First-principles data

Within r2SCAN+U, orthorhombic perovskite CoNdO3 (at 600 K) is found to have a cubic forces at classical thermal displacements percent of harmonic of 21, a four phonon percent of heat carrying phonons scattering of 13 and a tunnelling percent of conductivity of 17.